DFT results

crystal & space group & theory & result \\
\hline
AuCu$_{6}$Zn$_{2}$ & C2/m & r2SCAN & d$_{NN}$(Cu–Cu) 2.50 Å; minimum Cu–Zn interatomic distance 2.53 Å; minimum Cu–Au interatomic distance 2.64 Å \\
Fe$_{6}$GaMn & P$\bar{6}$m2 & r2SCAN & d$_{NN}$(Fe–Fe) 2.45 Å; minimum Fe–Ga interatomic distance 2.59 Å; minimum Mn–Fe interatomic distance 2.59 Å \\
IrSbSc & F$\bar{4}$3m & r2SCAN & minimum Ir–Sb interatomic distance 2.73 Å; minimum Sc–Ir interatomic distance 2.73 Å \\
Cu$_{2}$DyO$_{4}$Tm & P$\bar{3}$m1 & r2SCAN & minimum Cu–O interatomic distance 1.81 Å; minimum Tm–O interatomic distance 2.25 Å; minimum Dy–O interatomic distance 2.27 Å \\